Calculated properties

* rhombohedral Cd<sub>2</sub>Zn<sub>3</sub>S<sub>3</sub>Se<sub>2</sub> (R3m), (11-20) surface plane, 4.0 Å thick: r²SCAN IP 6.21 eV
* monoclinic CrPS<sub>3</sub>Te (C2/m), sheet, 2L: rVV10 IP 5.77 eV
* rhombohedral Cd<sub>4</sub>HgS<sub>2</sub>Se<sub>3</sub> (R3m), (11-20) surface plane, 6.4 Å thick: TASK IP 5.82 eV
* AgOF, (010) film, roughly 10 angstroms thick, using the ordered phase's crystallographic axes, outermost silver atoms replaced by gold: GGA-PBEsol IP 6.04 eV